bond-order (force field) run on ZnTe (zinc telluride) in P6₄22, uniaxial [11̄00] strain of -2.4% (remark: doubtful: it relaxed to a cell whose proportions differ from the given one's by over 8%) finished: strain-induced change in total energy = 2.390 meV per atom, axial stress under uniaxial loading (tensile positive) = -1.275 GPa
r²SCAN+rVV10 run on InAl4N2P3 in R3m, +1% biaxial strain in the (10-10) plane finished: strain-induced change in total energy = 2.239 meV per atom, average in-plane normal stress (+ tensile, − compressive) = 2.059 GPa
DFT (r2SCAN) run on SrPbF₆ (strontium lead fluoride) in R3̄, +6.75% shear deformation between [11̄00] and [112̄0] finished: strain-induced change in total energy = 2.742 meV per atom
PET-MAD-S 1.6 (machine-learned potential) run on FeSi in Pm-3m, +1% biaxial strain in the (111) plane finished: strain-induced change in total energy = 3.053 meV per atom, average in-plane normal stress (+ tensile, − compressive) = 4.780 GPa
DFT (LDA) run on ordered ZnSiP₀.₅As₁.₅ in C2, ε_biax = +3% in the (001) plane, all other strains zero finished: strain-induced change in total energy = 20.89 meV per atom, average in-plane normal stress (+ tensile, − compressive) = 5.332 GPa
PET-OMAD-S (machine-learned potential) run on MgCdZn2S4 in P-42m, -2% biaxial strain in the (001) plane finished: strain-induced change in total energy = 3.762 meV per atom, average in-plane normal stress (+ tensile, − compressive) = -1.440 GPa
DFT-PBEsol run on CuBC₄N₄ in P4̄3m, biaxial ε∥ = -0.8%, (001) plane finished: strain-induced change in total energy = 0.167 meV per atom, average in-plane normal stress (+ tensile, − compressive) = -0.214 GPa
DFT (r2SCAN) run on Cd₄BeTe₅ (cadmium beryllium telluride) in R3m, uniaxial [0001] strain of +2% finished: strain-induced change in total energy = 2.545 meV per atom, axial stress under uniaxial loading (tensile positive) = 1.257 GPa
DFT-PBEsol run on alpha-SnS, ε_biax = +3% in the (001) plane, all other strains zero finished: strain-induced change in total energy = 10.87 meV per atom, average in-plane normal stress (+ tensile, − compressive) = 2.237 GPa
PET-OMat-S (machine-learned potential) run on hcp Co in P6₃/mmc, +4.5% shear deformation between [11̄00] and [0001] finished: strain-induced change in total energy = 5.414 meV per atom, σ_shear = 3.524 GPa
DFT (LDA) run on stannite Cu₂ZnGeSe₄ in I4̄2m, biaxial ε∥ = +1%, (001) plane finished: strain-induced change in total energy = 1.004 meV per atom, average in-plane normal stress (+ tensile, − compressive) = 0.812 GPa
DFT-PBEsol run on ordered Hf₀.₅Zr₀.₅GeO₄ in I4̄m2, biaxial ε∥ = +0.8%, (100) plane finished: strain-induced change in total energy = 2.185 meV per atom, average in-plane normal stress (+ tensile, − compressive) = 3.694 GPa
MS1 run on C40 CrSi₂ in P6₂22, uniaxial [0001] strain of -1.2% finished: strain-induced change in total energy = 2.147 meV per atom, axial stress under uniaxial loading (tensile positive) = -4.967 GPa
DFT (r2SCAN) run on LaYCu₂S₄ (lanthanum yttrium copper sulfide) in P3̄m1, ε_biax = +1.5% in the (112̄0) plane, all other strains zero finished: strain-induced change in total energy = 6.042 meV per atom, average in-plane normal stress (+ tensile, − compressive) = 2.266 GPa
DFT (LDA) run on ordered AlP₀.₅As₀.₂₅Sb₀.₂₅ in Amm2, biaxial ε∥ = +0.75%, (001) plane finished: strain-induced change in total energy = 0.860 meV per atom, average in-plane normal stress (+ tensile, − compressive) = 0.821 GPa
DFT (r2SCAN) run on zinc-blende BeTe, +4.5% shear deformation between [110] and [001] finished: strain-induced change in total energy = 7.483 meV per atom, σ_shear = 2.354 GPa
GFN1-xTB (tight binding) run on ordered Si₀.₅Sn₀.₅ in P6̄m2, biaxial ε∥ = +0.8%, (0001) plane finished: strain-induced change in total energy = 0.790 meV per atom, average in-plane normal stress (+ tensile, − compressive) = 0.627 GPa
DFT (r2SCAN) run on AcZn₂PN₄ in I4̄2m, ε_biax = +2.25% in the (100) plane, all other strains zero finished: strain-induced change in total energy = 12.82 meV per atom, average in-plane normal stress (+ tensile, − compressive) = 6.878 GPa
DFT (r2SCAN) run on B4P3Sb in Amm2, +0.75% uniaxial strain along [001] finished: strain-induced change in total energy = 0.612 meV per atom, axial stress under uniaxial loading (tensile positive) = 2.092 GPa
SG4 run on GaAlS₂Se in Cm, biaxial ε∥ = +0.5%, (100) plane finished: strain-induced change in total energy = 0.213 meV per atom, average in-plane normal stress (+ tensile, − compressive) = 0.422 GPa
DFT-PBEsol run on ordered Sc₀.₂₅Ga₀.₅Al₀.₂₅N in Cmmm, biaxial ε∥ = +2%, (010) plane finished: strain-induced change in total energy = 7.811 meV per atom, average in-plane normal stress (+ tensile, − compressive) = 6.561 GPa
TM run on ordered AlP₀.₅Sb₀.₅ in P3m1, uniaxial [112̄0] strain of +1.5% finished: strain-induced change in total energy = 1.579 meV per atom, axial stress under uniaxial loading (tensile positive) = 1.385 GPa
DFT (r2SCAN) run on CdSn₂Se₂Te in P3m1, ε_biax = +3% in the (0001) plane, all other strains zero finished: strain-induced change in total energy = 15.57 meV per atom, average in-plane normal stress (+ tensile, − compressive) = 2.732 GPa
MACE-MPA-0 (machine-learned potential) run on Mg2SeTe in P4/mmm, +1.12% shear strain between [100] and [001] finished: strain-induced change in total energy = 0.302 meV per atom, σ_shear = 0.363 GPa
AM05 run on beta-MoSi₂, +5.4% shear deformation between [11̄00] and [0001] finished: strain-induced change in total energy = 18.01 meV per atom, σ_shear = 8.102 GPa
DFT (r2SCAN) run on Ca₂MgN₂ (calcium magnesium nitride) in C2/m, biaxial ε∥ = -1%, (001) plane finished: strain-induced change in total energy = 1.759 meV per atom, average in-plane normal stress (+ tensile, − compressive) = -1.642 GPa
GAM run on In3Al2P2Sb3 in R3m, -3% biaxial strain in the (0001) plane finished: strain-induced change in total energy = 18.75 meV per atom, average in-plane normal stress (+ tensile, − compressive) = -3.408 GPa
PET-OMat-S (machine-learned potential) run on wurtzite CdS in P6₃mc, +2% [0001] uniaxial strain, lateral dimensions fixed finished: strain-induced change in total energy = 2.745 meV per atom, axial stress under uniaxial loading (tensile positive) = 1.679 GPa
DFT-PBEsol run on ordered Cd₀.₅Hg₀.₅S in P3m1, biaxial ε∥ = +1.2%, (0001) plane finished: strain-induced change in total energy = 1.962 meV per atom, average in-plane normal stress (+ tensile, − compressive) = 1.140 GPa
rev-vdW-DF2 run on alpha-PbO in P4/nmm, uniaxial [001] strain of +1.5% (remark: doubtful: the pseudopotential, basis or grid may have caused an error) finished: strain-induced change in total energy = 0.001 meV per atom, axial stress under uniaxial loading (tensile positive) = 0.225 GPa
MACE-MPA-0 (machine-learned potential) run on GeSiC2 in P-4m2, +1% biaxial strain in the (001) plane finished: strain-induced change in total energy = 2.302 meV per atom, average in-plane normal stress (+ tensile, − compressive) = 3.184 GPa
DFT (r2SCAN) run on Mg₂CuGaSe₄ (magnesium copper gallium selenide) in I4̄2m, uniaxial [110] strain of +1.6% finished: strain-induced change in total energy = 1.230 meV per atom, axial stress under uniaxial loading (tensile positive) = 1.012 GPa